{"formula": "tetragonal MoKCs2BrF5", "sg": "I4mm", "xc": "HSE06", "remark": "doubtful: the cell and its end members may not have kept one structure", "energy of mixing from Cs2KMoBr6 and Cs2KMoF6 in the Fm-3m structure [meV/atom]": 37.78}
{"formula": "tetragonal MoKCs2Br4F2", "sg": "I4/mmm", "xc": "HSEsol", "remark": "doubtful: the cell and its end members may not have kept one structure", "energy of mixing from Cs2KMoBr6 and Cs2KMoF6 in the Fm-3m structure [meV/atom]": 18.19}